Calculated properties

crystal, symmetry, system, functional, specific surface energy [J/m²]
PbCdSnTe3, Imm2, "(100) surface, 6.6 Å film", GGA-PBEsol, 0.50
TlHfS2F, P21/m, "(010) surface, 7.3 Å film", GGA-PBEsol, 0.45
LiMgCl2Br, P21/m, "(100) surface, 12.5 Å film", HSE, 0.19
cubic Ru1 Ti3(110), Fm-3m, 4.4 Å thick film, GGA-PBEsol, 2.06